When substitutional Bi on the Ni site in amorphous Ni50Zr50 (average over sites) is calculated with PBEsol on r²SCAN geometries (remark: not checked against measurements; a learned potential made the glass; only 1 site gave a value; sites were chosen for an easy hop of the host's atom), the dopant–vacancy pair binding energy, adjacent Ni vacancy, positive if attractive is 0.18 eV and the hopping barrier to a neighbouring vacant Ni site is 0.43 eV. When Sb on Ni's site in amorphous Ni60Nb40 (mean over sites) is calculated with DFT (r2SCAN) (remark: not checked against measurements; a learned potential made the glass; only 2 sites gave a value; sites were chosen for an easy hop of the host's atom), the dopant–vacancy pair binding energy, adjacent Ni vacancy, positive if attractive is 0.47 eV and the hopping barrier to a neighbouring vacant Ni site is 0.16 eV. When substitutional Ta on the Ni site in amorphous Ni50Zr50 (average over sites) is calculated with PBEsol on r²SCAN geometries (remark: not checked against measurements; a learned potential made the glass; only 1 site gave a value; sites were chosen for an easy hop of the host's atom), the dopant–vacancy pair binding energy, adjacent Ni vacancy, positive if attractive is -0.20 eV and the hopping barrier to a neighbouring vacant Ni site is 0.32 eV.